First-principles data

r²SCAN predicts that LiLuS2 (R-3m) has a density ρ of 5.26 g/cm³, an E_compound − E_competing phases of -73 meV/atom and an energy of cohesion of 5.05 eV per atom. a study of an altermagnet's splitting in HSE06 (with r2SCAN's k-mesh correction) predicts that BaLaCuO2(BO3) (P4bm) has an average altermagnetic spin splitting (HSE06) of 0.016 eV.